{"formula": "Co1 F8 Sb2", "sg": "C2/m", "xc": "r²SCAN+U+rVV10 shifted to the HSE06 gap", "direct absorption onset at α = 1 μm⁻¹ [eV]": 4.79, "calculated absorption onset relative to the band gap [eV]": 0.23, "direct absorption onset at α = 10 μm⁻¹ [eV]": 5.53, "absorption coefficient at 589 nm from direct transitions [per μm]": 0.00, "theoretical maximum power conversion efficiency of a 0.5 μm thick solar cell from direct absorption [%]": 0.0}
{"formula": "Ga4 Mg2 Ni3", "sg": "Fmmm", "xc": "r²SCAN", "electronic density of states at the Fermi level N(EF) [per eV per atom]": 0.51}
{"formula": "Ba3 Bi1 O9 Zr2", "sg": "P-3m1", "xc": "r²SCAN", "unscreened plasma frequency [eV]": 0.25, "vF,rms [×10⁵ m/s]": 1.54, "minimum plasma energy ħω_p [eV]": 0.24, "ωp,max [eV]": 0.26, "current spin polarisation P [%]": -17}
{"formula": "Ba1 Cu1 I1 O6", "sg": "P312", "xc": "r²SCAN", "m*_DOS (electrons) [m0]": 14, "Nc at 300 K [cm^-3]": 1.4e+21, "energy of the next same-spin conduction band above the lowest conduction band [eV]": 0.08, "hole mass [m0]": 12, "hole density-of-states effective mass [m0]": 16, "effective density of states in the valence band at 300 K [cm^-3]": 1.7e+21}